Computed values

Calculations on a Ta-on-Hf substitution in Hf2CO (R-3m) (1 out of 14) with r²SCAN yield a density of states within about 0.4 eV of the Fermi energy of 0.270 states/eV per atom.

Calculations on a neutral S-on-W antisite in NbWS2Se2 (P3m1) (24-atom supercell) with GFN1-xTB (tight binding) yield a density of states within about 0.4 eV of the Fermi energy of 0.694 states/eV per atom.

Calculations on a neutral W vacancy in NbWAlC (P63mc) (32-atom cell) with GGA-PBE yield a density of states within about 0.4 eV of the Fermi energy of 0.373 states/eV per atom.

With r²SCAN, we obtain for CuInSnO4 (Imma) a density of states within about 0.4 eV of the Fermi energy of 0.185 states/eV per atom, a spin polarisation near the Fermi level of -65.38 % and a highest spin magnetic moment among all atomic sites of 0.266 Bohr magnetons.

With GGA-PBEsol, we obtain for a neutral Ge-on-Mo antisite in MoGeSi (I4mm) (27-atom supercell) a density of states within about 0.4 eV of the Fermi energy of 0.283 states/eV per atom.

With WC, we obtain for Ge substituting for As in rock-salt SnAs (Fm-3m) (1 in 16) a density of states within about 0.4 eV of the Fermi energy of 0.396 states/eV per atom.

With GGA-PBEsol, we obtain for an O-on-N substitution (site 2 of 6) in HfZr2Ti3N6 (P3m1) (x_O = 16.7%) a density of states within about 0.4 eV of the Fermi energy of 0.383 states/eV per atom.

Calculations on Mg4PbP2As2 (P4/mmm) with r²SCAN (remark: doubtful) yield a density of states within about 0.4 eV of the Fermi energy of 0.458 states/eV per atom.

With r²SCAN, we obtain for MoCr3B4 (Amm2) a density of states within about 0.4 eV of the Fermi energy of 0.569 states/eV per atom.

With GGA-PBE, we obtain for As substituting for Ge in LaRu3GeSi (P-6c2) (25% As) (remark: doubtful: the cell's symmetry or starting geometry may have kept it from a lower structure) a density of states within about 0.4 eV of the Fermi energy of 0.817 states/eV per atom.

Calculations on Pt10In2AsP (Pmmm) with GGA-PBE yield a density of states within about 0.4 eV of the Fermi energy of 0.219 states/eV per atom.

With GGA-PBE, we obtain for IrO2 (P42/mnm) a density of states within about 0.4 eV of the Fermi energy of 0.468 states/eV per atom.

With GGA-PBEsol, we obtain for Zr3Ag3In2 (Pmm2) a density of states within about 0.4 eV of the Fermi energy of 0.846 states/eV per atom.

Calculations on a Sr-on-Ba substitution in BaPtP (P213) (1 out of 8) with LDA yield a density of states within about 0.4 eV of the Fermi energy of 0.399 states/eV per atom.

With GGA-PBEsol, we obtain for titanium monoarsenide (TiAs) (P63/mmc) a density of states within about 0.4 eV of the Fermi energy of 0.496 states/eV per atom.

Calculations on a S-on-P substitution (9-fold site) in PdCuP (P-62m) (x_S = 16.7%) with r²SCAN yield a density of states within about 0.4 eV of the Fermi energy of 0.405 states/eV per atom.

With GGA-PBE, we obtain for a substitutional Ag atom in hcp elemental cadmium (2.78% Ag doping, +2% biaxial strain in the (0001) plane) a density of states within about 0.4 eV of the Fermi energy of 0.343 states/eV per atom.

Calculations on Ta4NbMoC6 (Cm) with r²SCAN yield a density of states within about 0.4 eV of the Fermi energy of 0.325 states/eV per atom.

With GGA-PBEsol, we obtain for CaF2-type platinum dialuminide a density of states within about 0.4 eV of the Fermi energy of 0.381 states/eV per atom.

Calculations on fluorite-type cobalt disilicide (Fm-3m) with GGA-PBE yield a density of states within about 0.4 eV of the Fermi energy of 0.379 states/eV per atom.

With GGA-PBEsol, we obtain for In4AsSb3 (R3m) (remark: doubtful) a density of states within about 0.4 eV of the Fermi energy of 0.058 states/eV per atom.

With LDA, we obtain for a neutral Ti monovacancy in HfTiSe4 (P-3m1) (24-atom supercell) a density of states within about 0.4 eV of the Fermi energy of 0.384 states/eV per atom.

Calculations on a Sn-on-Zr substitution in HfZrCN (R3m) (1 out of 7) with vdW-DF-cx yield a density of states within about 0.4 eV of the Fermi energy of 0.253 states/eV per atom.

Calculations on a neutral Te-on-Mo antisite in TiMoS3Te (P3m1) (24-atom supercell) with PBE+D3(BJ) yield a density of states within about 0.4 eV of the Fermi energy of 0.487 states/eV per atom, a spin polarisation near the Fermi level of 9.13 %, a net spin magnetisation per cell of 0.619 Bohr magnetons and a highest spin magnetic moment among all atomic sites of 0.125 Bohr magnetons.